First-principles data

r2SCAN gives La7Co2Sn3 in Cmmm an electrons per atom (filled shells, Sn 5s) of 1.4, a band centre from the Fermi level (filled shells, Sn 5s) of -6.71 eV, an electrons per atom (filled shells, Sn 5p) of 3.0 and a band centre from the Fermi level (filled shells, Sn 5p) of -1.39 eV.